DFT results

Within r2SCAN+D3(BJ)-ATM, tetragonal Cl2FrK2ORb (I4mm) is found to have a lowest optical phonon at the zone centre (negative if imaginary) of 33.47 cm⁻¹, a mean electronic relative permittivity of 2.616 and a long-wavelength refractive index (mean over directions) of 1.617. Within r2SCAN+D3(BJ), monoclinic N2O2Te3 (C2/c) is found to have a lowest optical phonon at the zone centre (negative if imaginary) of 31.08 cm⁻¹.